[r2SCAN0] AlB₂N₃ (P6₃mc), Al-site Si (Si_Al), 25% Si substitution: calculated energy separation between the highest filled and lowest empty states = 2.143 eV, total spin moment per cell = 1 μB, largest atomic spin magnetic moment = 0.151 μB
[HSE06 hybrid DFT] Cd2Zn3SSe4 (C2), Li substituting for Zn (next to 1 S and 3 Se), 1 in 9: calculated energy separation between the highest filled and lowest empty states = 0.000 eV